Computed values

compound & system & method & remark & result \\
\hline
amorphous InGaZnO$_{4}$ & O atom (bonded to 1 In, 1 Ga and 2 Zn; to 1 In, 2 Ga and 1 Zn without the defect; 2.18 Å from the defect) at an O vacancy holding one H (charge +1; as H on metal; the missing O was bonded to 1 In, 1 Ga and 2 Zn; nearest metals Ga at 1.9 Å, Zn at 2.3 Å, Zn at 2.4 Å, In at 2.5 Å and Zn at 3.2 Å) & HSE06 on r²SCAN geometries & such values missed their lab check; a learned potential made the glass & ¹⁷O quadrupolar coupling constant C_Q 3.46 MHz \\
bare (001) face of tetragonal-phase SrTiO$_{3}$, terminated by a TiO$_{2}$ plane & etch step COF2(g) → COF (on 1 O and 1 Ti) + F (on 1 Ti) (COF2 breaking its C-F bond), surface unit cell of 1.21 nm² & r²SCAN+rVV10 & not checked against measurements; no saddle was found & reaction barrier with respect to the path's starting point 0.00 eV \\
zincblende Si$_{0.5}$Ge$_{0.5}$ & missing Ge atom neighboring F at an interstitial site, atomically ordered alloy, net magnetization 2 μB/cell (q = -1), 1 μB/cell (q = -2) & HISS & the spin is unsure; this method missed its lab check & (-/2-) CTL above the VBM 1.28 eV; (-/2-) CTL below the CBM 0.07 eV \\
m-hafnium oxide & vacant O lattice site, three-coordinate oxygen site, charge state +2, defect density 1 × 10^20 cm^-3, without electron-phonon scattering, unit cell with a < b < c & HSE06 (partly with r²SCAN force constants) + T-matrix and Boltzmann transport & the same calculation in r2SCAN missed its lab check on dopants that give free carriers; the defect's scattering is probably a little low; the host's anharmonic force constants fit less well than usual; a lower structure may have been missed; this charge state may not be the stable one & κ$_{ph}$ (∥ a, 300 K) 11.0 W/mK; lattice contribution to the thermal conductivity along [010] at 300 K 11.6 W/mK; lattice contribution to the thermal conductivity normal to both the a and b axes at 300 K 9.53 W/mK \\
germanium & substitutional Ta atom, dopant-favourable growth limit, (Δμ_Ta, Δμ_Ge) = (-0.67, 0) eV with respect to the elements & r²SCAN with HSE06 band edges & an unsure finite-size correction; not checked against measurements & formation energy at the VBM for charge state -1 4.02 eV; formation energy at the VBM for charge state -2 5.71 eV; defect formation energy at mid-gap 3.64 eV \\
bare Cu(111) slab & reaction Ru(EtCp)2 → Ru(EtCp)* + EtCp* (Ru(EtCp)2 = bis(ethylcyclopentadienyl)ruthenium) at a full inhibitor layer of 1-octanethiol (bound by OctSH → C8H17S* + ½ H2; 6.1 per nm²), less one molecule per cell,, at a gas pressure of 10 Pa, in a 1.48 nm² simulation cell & transition-state theory on r²SCAN+rVV10 & not checked against measurements; from a constrained structure, not a true saddle; the final products' energy is unknown; the inhibitors move aside, over an unknown barrier; with estimated vibrations & log10 of the site-normalized net reaction rate in s⁻¹ at 150 °C, with competing channels neglected -66.8; log10 of the site-normalized net reaction rate in s⁻¹ at 250 °C, with competing channels neglected -54.1; log10 of the site-normalized net reaction rate in s⁻¹ at 350 °C, with competing channels neglected -45.5 \\
α-cristobalite SiO$_{2}$(101) slab terminated by 4.9 single Si–OH groups per nm² of surface & etch step (*O)3Zr(OH) + HCl(g) → (*O)3ZrCl + H2O(g) (HCl replacing OH; Zr in place of the reacting Si atom), 1.63 nm² supercell & r²SCAN+rVV10 & not checked against measurements & reaction energy from separated reactants to separated products -0.39 eV; energy of reaction from infinitely separated reactants to surface-bound products prior to desorption -1.01 eV; desorption energy of the gas-phase product 0.62 eV \\
gaseous Si(SiH3)2 & name: bis(silyl)silicon & binary-encounter-Bethe (BEB) theory on Hartree-Fock orbitals with an ωB97M-V threshold & not checked against measurements & σ$_{ion}$ (total, electron impact, 70 eV) 12.8 Å²; σ$_{ion}$ (total, electron impact, 100 eV) 11.7 Å²; σ$_{ion}$ (total, electron impact, 200 eV) 8.41 Å²; σ$_{ion}$ (total, electron impact, 500 eV) 4.58 Å²; σ$_{ion}$ (total, electron impact, 1000 eV) 2.69 Å² \\